Calculated properties

v2-sregTM gives monoclinic Sc₈As₄SbPSe₂ (C2/m) a density of states N(E) averaged over approximately E_F ± 0.4 eV of 0.305 states/eV per atom.
PET-OMat-S (machine-learned potential) gives the (010) facet of orthorhombic GaAlS₃ (Pnma) (7.1 Å film) a surface energy γ of 0.35 J/m².